Calculated properties

Compound, Space group, Functional, Remark, Bulk-to-shear modulus ratio, Longitudinal acoustic velocity [km/s], Shear sound velocity [km/s], Average sound velocity [km/s], Debye temperature T_D [K], Minimum phonon thermal conductivity [W m⁻¹ K⁻¹]
Cu1 In1 Pd1 Zr1, #216, r2SCAN, "metallic, and in good metals electrons carry most of the heat", 3.24, 4.68, 2.19, 2.46, 285, 0.76
Cu2 Mg1 Sr2, #71, r2SCAN, "metallic, and in good metals electrons carry most of the heat", 2.10, 3.65, 1.97, 2.20, 219, 0.47